Relaxed structures from a DFT study of the gas-phase ligand exchange Ni(CH2CHCH2)Cp + Al(N(CH3)2)3 → Ni(N(CH3)2)Cp + Al(CH2CHCH2)(N(CH3)2)2

They can include metastable forms and fragments. Learned potentials proposed many of the starting structures.

A free molecule (1 Al, 7 C, 17 H and 2 N atoms, singlet), relaxed in ωB97X-D3(BJ):
27
pbc="F F F"
Al -0.282 0.115 0.325
C -0.965 -3.053 -1.337
H -0.357 -3.85 -1.773
H -1.79 -2.664 -1.945
C -0.72 -2.581 -0.107
H 0.122 -3.015 0.451
C -1.437 -1.452 0.572
H -1.586 -1.671 1.642
H -2.427 -1.28 0.121
C -1.576 1.028 -2.015
H -2.448 1.711 -2.032
H -1.959 -0.002 -1.94
H -1.069 1.119 -2.996
N -0.678 1.327 -0.915
C -0.163 2.679 -0.981
H -0.985 3.42 -1.025
H 0.471 2.843 -1.876
H 0.442 2.914 -0.092
C 2.364 1.045 0.955
H 2.233 1.532 -0.022
H 3.275 0.418 0.891
H 2.565 1.836 1.705
N 1.202 0.248 1.297
C 1.4 -0.508 2.518
H 2.273 -1.186 2.443
H 1.575 0.153 3.39
H 0.518 -1.127 2.745

The products' complex (1 Al, 14 C, 28 H, 3 N and 1 Ni atoms, singlet), relaxed in ωB97X-D3(BJ):
47
pbc="F F F"
Ni 0.507 -1.199 -1.171
C -3.192 -0.205 2.7
H -3.427 -1.194 2.289
H -4.033 0.401 3.051
C -1.93 0.237 2.783
H -1.77 1.236 3.214
C -0.696 -0.445 2.291
H -0.879 -1.512 2.077
H 0.092 -0.39 3.065
C -0.219 -2.325 -2.805
H -1.068 -2.012 -3.413
C -0.296 -3.179 -1.643
H -1.212 -3.582 -1.211
C 1.002 -3.333 -1.143
H 1.293 -3.877 -0.245
C 1.888 -2.572 -1.992
H 2.967 -2.485 -1.856
C 1.144 -2.038 -3.075
H 1.532 -1.441 -3.9
Al -0.019 0.578 0.731
C 2.544 0.662 -0.63
H 3.151 1.26 0.072
H 1.998 1.363 -1.275
H 3.234 0.072 -1.259
N 1.609 -0.207 0.092
C 2.342 -1.063 1.027
H 2.856 -0.456 1.795
H 1.653 -1.749 1.535
H 3.108 -1.664 0.507
C -2.25 -0.55 -0.734
H -2.221 -1.319 0.048
H -2.57 -1.024 -1.678
H -3.012 0.196 -0.447
N -0.933 0.077 -0.874
C -0.963 1.061 -1.96
H -1.167 0.578 -2.931
H -1.746 1.819 -1.785
H -0.003 1.589 -2.029
C 1.201 3.023 1.585
H 2.03 2.316 1.762
H 0.907 3.427 2.578
H 1.617 3.874 1.005
N 0.106 2.374 0.905
C -1.044 3.237 0.765
H -1.384 3.652 1.738
H -0.846 4.103 0.099
H -1.899 2.685 0.341

An intermediate (1 Al, 14 C, 28 H, 3 N and 1 Ni atoms, singlet), relaxed in ωB97X-D3(BJ):
47
pbc="F F F"
Ni 1.557 -0.65 0.95
C 0.878 -2.581 1.376
H 0.93 -3.213 0.487
H 1.543 -2.864 2.193
C -0.282 -1.873 1.654
H -0.35 -1.424 2.654
C -1.427 -1.686 0.777
H -1.575 -2.523 0.079
H -2.354 -1.477 1.329
C 3.262 0.636 0.916
H 3.764 0.938 -0.001
C 2.161 1.344 1.543
H 1.681 2.245 1.164
C 1.813 0.66 2.713
H 1.008 0.918 3.399
C 2.635 -0.512 2.775
H 2.587 -1.272 3.556
C 3.596 -0.471 1.718
H 4.377 -1.205 1.526
Al -1.084 -0.074 -0.411
C 1.033 -1.595 -1.686
H 0.683 -1.399 -2.713
H 2.108 -1.846 -1.734
H 0.49 -2.471 -1.316
N 0.798 -0.421 -0.833
C 1.319 0.746 -1.565
H 0.742 0.894 -2.496
H 1.227 1.652 -0.959
H 2.378 0.61 -1.841
C -2.999 0.936 -2.323
H -4.043 0.561 -2.391
H -2.755 1.37 -3.317
H -2.998 1.756 -1.591
N -2.079 -0.107 -1.932
C -2.185 -1.254 -2.801
H -1.832 -1.049 -3.836
H -1.598 -2.105 -2.421
H -3.234 -1.608 -2.892
C -1.526 1.62 1.893
H -0.775 2.214 2.459
H -1.59 0.632 2.374
H -2.503 2.125 2.051
N -1.188 1.501 0.497
C -1.072 2.799 -0.124
H -0.246 3.406 0.312
H -0.88 2.711 -1.204
H -1.995 3.407 -0.008

The reactants' complex (1 Al, 14 C, 28 H, 3 N and 1 Ni atoms, singlet), relaxed in ωB97X-D3(BJ):
47
pbc="F F F"
Ni -0.417 1.396 -1.8
C -2.064 0.306 -1.631
H -1.838 -0.438 -0.859
H -2.546 -0.084 -2.533
C -2.267 1.663 -1.281
H -2.838 2.324 -1.943
C -1.415 2.213 -0.292
H -1.115 1.623 0.581
H -1.396 3.298 -0.154
C 0.477 1.571 -3.788
H -0.066 1.581 -4.733
C 0.853 2.689 -3.029
H 0.658 3.733 -3.271
C 1.493 2.211 -1.828
H 1.901 2.841 -1.039
C 1.594 0.792 -1.899
H 2.053 0.132 -1.166
C 0.883 0.39 -3.065
H 0.737 -0.636 -3.401
Al 0.187 -0.948 1.277
C 1.59 1.459 1.846
H 1.167 2.443 1.559
H 2.3 1.637 2.679
H 2.168 1.088 0.987
N 0.557 0.516 2.218
C -0.198 0.95 3.375
H 0.463 1.13 4.246
H -0.934 0.187 3.672
H -0.749 1.895 3.186
C 2.867 -1.788 0.812
H 3.522 -1.333 0.04
H 2.993 -1.209 1.74
H 3.255 -2.809 1
N 1.477 -1.808 0.406
C 1.255 -2.58 -0.799
H 0.205 -2.508 -1.122
H 1.494 -3.653 -0.659
H 1.883 -2.216 -1.638
C -2.66 -0.917 1.664
H -3.122 -1.296 2.598
H -2.453 0.154 1.803
H -3.423 -1 0.865
N -1.452 -1.643 1.327
C -1.714 -3.045 1.065
H -2.216 -3.532 1.925
H -2.372 -3.186 0.183
H -0.777 -3.59 0.877
